Calculated properties

Q: What does DFT (r2SCAN) give for La8Ir24GaAl15 in Cmm2?
A: The volume is 17.5 Å³/atom.

Task: estimate the r2SCAN+rVV10 result for orthorhombic Zr3GaO in Cmcm, no. 63.
Answer: volume 16.8 Å³/atom